Calculated properties

1. trigonal VMoSSe3 [P3m1]: rev-vdW-DF2 net magnetic moment 0.14 μB/atom
2. CrGaS2Cl2 [Pmm2], on the lattice of CrGaS2Br2: LDA net magnetic moment 0.50 μB/atom
3. tetragonal strontium ruthenium niobium oxide (Sr2RuNbO6) [P4/mmm], at 1.5 gigapascals: PBE net magnetic moment 0.02 μB/atom
4. CoNi2Cu [P4mm]: LDA net magnetic moment 0.64 μB/atom
5. cubic NdGa3 intermetallic [Pm-3m], -0.8% biaxial strain parallel to (001): PBEsol net magnetic moment 0.00 μB/atom
6. hexagonal CrVAs2Cl2 [P-6m2], +0.5% [11-20] uniaxial strain: rev-vdW-DF2 (remark: doubtful) net magnetic moment 0.07 μB/atom
7. MnCo7 [P4/mmm], +1.2% biaxial strain in the (001) plane: PBEsol net magnetic moment 1.38 μB/atom
8. tetragonal hafnium cobalt nickel silicide (HfCoNiSi2) [I-4m2]: r2SCAN net magnetic moment 0.22 μB/atom
9. HFeO2 [Cmcm], started as C2/m: PBEsol net magnetic moment 0.93 μB/atom
10. In2MnSnTe4 [I-42m]: LDA net magnetic moment 0.00 μB/atom
11. monoclinic Co5Pd3 intermetallic [C2/m], -3% [010] uniaxial strain: PBEsol net magnetic moment 1.22 μB/atom
12. rhombohedral dichromium trisulfide [R-3]: PBEsol+U net magnetic moment 0.00 μB/atom